DFT results

the reaction Zn(C2H5)(acac)* → Zn(C2H5)* + acac* on Pt(111), acac: acetylacetonate by rev-vdW-DF2 => zinc-oxygen distance in the activated complex (bond being broken) 2.51 Å, ν‡ (magnitude of the imaginary frequency, fixed slab) 30 cm⁻¹, net charge on the adsorbate at the saddle point (Bader partitioning) 0.27 e, zero-point vibrational energy correction to the forward reaction barrier -0.02 eV